Calculated properties

## ordered SnSSe0.5Te0.5 (P3m1)
rVV10 results
mean density of states in a window of roughly ±0.2 eV centred on EF: 0.296 states/eV per atom
G_VRH: 12.50 GPa
Hill-averaged Young's modulus: 33.24 GPa
elastic modulus C11: 74.64 GPa
elastic modulus C12: 33.64 GPa
elastic modulus C13: 20.00 GPa

## Mg3AuGa3Ge2 (P-62m)
HSE results
mean density of states in a window of roughly ±0.2 eV centred on EF: 0.226 states/eV per atom